First-principles data

| Compound | Symmetry | Case | Method | Result |
|---|---|---|---|---|
| YSi2NbO8 | I-4m2 | - | PBE | elastic constant C13 125.6 GPa; elastic constant C33 442.4 GPa; elastic constant C44 85.01 GPa; Poisson's ratio (Hill average) 0.297; longitudinal speed of sound in a polycrystal 8.332 km/s; transverse speed of sound in a polycrystal 4.480 km/s |
| MgZn2O3 | P3m1 | uniaxial [1-100] strain of -1% | rigid-ion Morse (force field) | volume 12 Å³/atom |